| compound | system | method | remark | free-surface segregation energy from a substitutional site in bulk Ru (negative if bound) (solute at its most stable site on either fracture surface) [eV] |
|---|---|---|---|---|
| Mo at the Σ13 (31-40)[0001] symmetric tilt grain boundary in hcp Ru | one solute atom per 0.83 nm² | r2SCAN | not checked against measurements; the host has moments that may be an artifact | -0.33 |